DFT results

Q: What does r2SCAN give for NbCu4 (P63/mmc)?
A: The magnetization M is 0.00 μ_B/atom.

Q: What does r2SCAN give for the (01-12) surface of MnCo2Al4 (No. 166)?
A: The vacuum work function is 4.15 eV.

Task: estimate the r2SCAN+rVV10 result for LuY3Cu4Ge2Si2 (Cmcm).
Answer: ΔH_f -0.74 eV per atom

Task: estimate the G₀W₀@r2SCAN result for ordered Sr0.5Ca0.5SiF6 (No. 3).
Answer: computed smallest vertical QP gap minus fundamental QP gap (G₀W₀ without e–h interaction) 0.00 eV

Task: estimate the r2SCAN result for Cu2CrO5 (No. 15).
Answer: G-modulus 37 GPa and modulus of elasticity 100 GPa

Task: estimate the r2SCAN+rVV10 result for the (101) surface of ordered FrSr0.75Ca0.25Bi (No. 6) (remark: may be polar).
Answer: surface energy per unit area 0.45 J/m2

Q: What does HSE06 give for Na2Sn2Se3 (No. 15)?
A: The computed electronic band gap is 1.82 eV.

Task: estimate the r2SCAN result for Mn2Fe3Ge (No. 212) (remark: the magnetic order is undecided).
Answer: magnetization M 2.52 μ_B/atom

Q: What does the RPA on two polymorphs give for beta-Si3N4 (P63/m)?
A: The RPA correction to the energy relative to the starting structure is 0.0 meV per atom and the RPA relative energy (starting structure as zero) is 0.0 meV per atom.

Q: What does r2SCAN give for the (010) surface of CsSeO2F (No. 62) (remark: about 0.7 eV less on a face of like energy)?
A: The semilocal ionization energy is 6.59 eV and the semilocal EA is 3.45 eV.

Q: What does r2SCAN give for MoMn3Al2Ge2 (No. 115)?
A: The energy gain of noncollinear order over the lowest collinear state is 44.4 meV per magnetic atom, the stabilisation energy of non-collinear magnetic order at fixed crystal structure is 44.7 meV per magnetic atom, the noncoplanar stabilization energy relative to the most stable coplanar or collinear spin configuration is 0.0 meV per magnetic atom, the energy lowering from the trial's own spin structure to the most stable one found, whether collinear or non-collinear is 44.4 meV per magnetic atom, the angle between the closest noncollinear magnetic moments is 81 deg and the net magnetisation per magnetic atom with non-collinear spins allowed is 1.55 Bohr magnetons.

Q: What does HSE06 give for SrLa2MnO6 (No. 63)?
A: The computed smallest valence-to-conduction band separation at the same k-point is 2.78 eV and the D_calc is 5.81 g/cm3.